Simulation summary

compound; symmetry; system; method; remark; result
amorphous mixed oxide of indium, gallium and zinc in the atomic proportions 2:3:1; -; "Zn atom (neighbours O at 1.93, 2.12 and 2.18 Å; H at 1.56 Å; nearest metal Ga at 3.01 Å; 1.56 Å from the defect) at interstitial H (charge -1; as H on metal; nearest metals Zn at 1.6 Å, Ga at 2.6 Å, Ga at 2.7 Å, Ga at 3.1 Å and Ga at 3.1 Å)"; DFT (r2SCAN); "such values missed their lab check; a learned potential made the glass; usually not the lowest form at this charge"; "⁶⁷Zn quadrupolar coupling constant C_Q -41.4 MHz; η (EFG) 0.42"
CrSi2-type niobium digermanide; -; structure optimized with r2SCAN; DFT (PBEsol); -; "ballistic conductance per unit area across the (0001) plane 0.405 ×10¹⁵ S/m²; ballistic conductance per unit area across the (10-10) plane 0.415 ×10¹⁵ S/m²; ballistic conductance per unit area across the (11-20) plane 0.428 ×10¹⁵ S/m²; ballistic conductance per unit area across the (10-11) plane 0.434 ×10¹⁵ S/m²"
amorphous In2O3; -; "O atom (bonded to 4 In; 3.20 Å from the defect) at an O vacancy holding one H (charge +1; as H on metal; the missing O was bonded to 4 In; nearest metals In at 1.8 Å, In at 2.6 Å, In at 2.6 Å, In at 3.6 Å and In at 3.6 Å)"; HSE06 on r²SCAN geometries; "such values missed their lab check; a learned potential made the glass; includes a lasting rearrangement of the glass"; NQCC C_Q for ¹⁷O 2.06 MHz
ruthenium monoaluminide; Pm-3m; constant hydrostatic P = −2 GPa, (110)[001] shear, other σ_ij relaxed, stress and strain referenced to the state under P alone; DFT (r2SCAN); "not checked against measurements; run without spin, though a magnetic state lies lower at the highest stress; in r2SCAN an instability sets in before the peak"; "ideal shear strength (first maximum of the true stress) 18.2 GPa; shear strain (engineering) at peak stress 22.7 %"